DFT results

## orthorhombic aluminum oxychloride (AlOCl) (space group Pca2_1), freestanding sheet, 2 layers
r2SCAN+rVV10 results
computed band gap: 4.9 eV

## rhombohedral PbRb4Br6 (space group R-3c), In replacing Pb, 1 in 4
DFT (PBEsol) results
net spin magnetic moment per cell: 1 μ_B
largest atomic spin magnetic moment: 0.347 μ_B

## cubic GaFe6Ge (space group Fm-3m)
r2SCAN-L results
volume: 12 Å³/atom

## IrAl3 (space group P63/mmc), Ga substituting for Al (11-fold site), 16.7% Ga
DFT (r2SCAN) results
mean density of states in a window of roughly ±0.4 eV centred on EF: 0.214 states/eV per atom

## tetragonal InNb (space group I4/mmm), neutral Nb-site vacancy, 24-atom cell
DFT (r2SCAN) results
average outward movement of the atoms coordinating the defect site: -0.045 Å
maximum change in position of a host atom: 0.117 Å

## LaFeSn3 (space group I4mm), (100) surface, 4.7 Å film
PBEsol+DMFT results
maximum dynamically screened moment of a d shell in the paramagnetic state: 2.379 μ_B
maximum short-time (τ = 0) d-shell moment: 2.595 μ_B

## Hf2PtSe4Te2, neutral Te-on-Se antisite (site 2 of 4) in a sheet, 27-atom cell
DFT (r2SCAN) results
IP: 5.0 eV

## rhombohedral InNi2Y (space group R-3m), (11-20) surface, 6.6 Å film
DFT (PBEsol) results
specific surface energy: 1.5 J/m^2

## Mg3HgSe4 (space group P-43m)
hybrid DFT (HSE06) results
computed width of the largest electronic gap close to EF: 2.296 eV
computed HOMO-LUMO energy gap ΔEHL: 2.296 eV

## tetragonal Zn2SrP2 (space group I4/mmm)
hybrid DFT (HSE06) results
volume: 20 Å³/atom

## wurtzite CdTe (space group P63mc), Ta substituting for Cd, 1 in 18
DFT (r2SCAN) results
remark: doubtful: the moment doesn't fit the electron count, so bands are partly filled on this k-mesh
net spin magnetic moment per cell: 2.75 μ_B
largest atomic spin magnetic moment: 1.610 μ_B

## rhombohedral SnFe3Ge (space group R-3m), (10-11) surface, 17.0 Å film
DFT (PBEsol) results
mean density of states in a window of roughly ±0.2 eV centred on EF: 0.686 states/eV per atom
electron spin polarization in an energy window around EF: -2.20 %
largest atomic spin magnetic moment: 2.183 μ_B

## monoclinic Sc4GeS2 (space group P2_1/m), neutral Ge-site vacancy, 28-atom cell
r2SCAN+rVV10+SOC results
mean density of states in a window of roughly ±0.4 eV centred on EF: 0.634 states/eV per atom

## tetragonal AlMn2Cr (space group P4/mmm), (1 1 0) surface, 4.0 Å film
DFT (r2SCAN) results
remark: doubtful
magnetic moment: 0.9 μB/atom

## hexagonal AlNbTiN (space group P-6m2)
DFT (PBEsol) results
enthalpy of formation: -1.1 eV/atom

## monoclinic InBi2O4F (space group C2/m), (0 1 0) surface, 5.1 Å film
SevenNet-l3i5 (machine-learned potential) results
specific surface energy: 1.0 J/m^2

## monoclinic In6As5Sb (space group C2), neutral In-on-As antisite (site 4 of 5), 36-atom cell
DFT (PBEsol) results
remark: doubtful
net spin magnetic moment per cell: 0.499 μ_B
largest atomic spin magnetic moment: 0.066 μ_B

## monoclinic Sn4Ga2In2Sr5Ba (space group C2)
DFT (PBEsol) results
mean density of states in a window of roughly ±0.4 eV centred on EF: 0.371 states/eV per atom
excess enthalpy over a mechanical mixture of Imm2 Ba3InGaSn2 and Imm2 Sr3InGaSn2: 7.542 meV atom⁻¹

## monoclinic Ni2Co2W3NbGe4 (space group Pm)
r2SCAN+rVV10 results
enthalpy of formation: -0.1 eV/atom

## SrIn2SnO6, (11-20) film, about 11 Å thick (on the ordered crystal's own axes), with S for the outermost O
hybrid DFT (HSE06) results
computed minimum direct band gap: 2.720 eV

## CaPtPdGa2 (space group P4/nmm)
v2-sregTM results
mean density of states in a window of roughly ±0.2 eV centred on EF: 0.466 states/eV per atom

## rhombohedral In5NP4 (space group R3m), (11-20) surface, 6.1 Å film
hybrid DFT (HSE06) results
computed minimum direct band gap: 1.537 eV

## AgCuGa4 (space group P4/mmm)
MACE-MPA-0 (machine-learned potential) results
volume: 18 Å³/atom

## orthorhombic CoTiP (space group Pnma), (0 1 0) surface, 5.3 Å film
hybrid DFT (HSE06) results
computed band gap: 0.0 eV

## MgYAu4Zn2, (11-20) film, about 9 Å thick, with Cd for the outermost Au
HISS results
work function: 4.1 eV

## SrAsP2 (space group Cm)
DFT (PBEsol) results
volume: 22 Å³/atom

## Mg2RhAl3 (space group P63/mmc), neutral Mg vacancy, 36-atom cell, from the pure elements
DFT (PBEsol) results
defect formation enthalpy ΔHf: 1.8 eV

## trigonal ZnCd5Se6 (space group P31m)
hybrid DFT (HSE06) results
computed minimum direct band gap: 1.646 eV

## MgIn2P2 (space group P63/mmc), (10-10) surface, 13.6 Å film
DFT (PBEsol) results
mean density of states in a window of roughly ±0.2 eV centred on EF: 0.422 states/eV per atom

## tetragonal PdIr4Sc5 (space group P4/mmm), (1 1 0) surface, 6.7 Å film
DFT (LDA) results
mean density of states in a window of roughly ±0.2 eV centred on EF: 0.602 states/eV per atom

## YSc6InN8 (space group R3m), neutral Sc vacancy (site 5 of 6), 48-atom cell
r2SCAN+D3(BJ)-ATM results
remark: doubtful: the moment doesn't fit the electron count, so bands are partly filled on this k-mesh
net spin magnetic moment per cell: 2.28 μ_B
largest atomic spin magnetic moment: 0.419 μ_B

## rhombohedral ScNa2O6I (space group R-3), (11-20) surface, 8.2 Å film
HISS results
computed minimum direct band gap: 2.859 eV